First-principles data

ordered Hf0.5Ti0.5N in P-6m2 | PET-OMAD-S (machine-learned potential) | G_H: 148.8 GPa | VRH Young's modulus: 370.6 GPa | stiffness matrix element C11: 467.3 GPa | stiffness matrix element C12: 154.5 GPa | stiffness matrix element C13: 105.6 GPa | stiffness matrix element C33: 519.7 GPa
SnPb3S2Se2 in Pmmm | PET-OMAD-S (machine-learned potential) | G_H: 24.09 GPa | VRH Young's modulus: 62.64 GPa | Poisson's ratio from the Hill-averaged bulk and shear moduli: 0.300 | polycrystalline longitudinal sound velocity: 3.352 km s⁻¹ | v_t (polycrystal): 1.791 km s⁻¹ | Debye characteristic temperature from elastic data: 199.5 K